Calculated properties

Q: What does DFT-PBEsol give for AgCoCuSn (No. 216) (at 5 gigapascals)?
A: The lattice parameter along the a axis is 6.099 Å, the crystallographic density D_x is 10.22 g/cm^3, the mean NN distance is 2.641 Å, the minimum distance from Ag to its nearest neighbors is 2.641 Å, the largest Ag–ligand distance in the first coordination shell is 2.641 Å and the (V − V_0)/V_0 is -3.419 %.

Task: estimate the DFT-r2SCAN result for Li2MgZrO4 (I-4m2) (+0.8% uniaxial strain along [001]).
Answer: frequency of the lowest Γ-point optical mode (negative values denote imaginary frequencies) -97.75 cm⁻¹, relative permittivity ε_r (electronic contribution, averaged over directions) 3.709, mean long-wavelength refractive index 1.926 and Δn (n_e − n_o) 0.034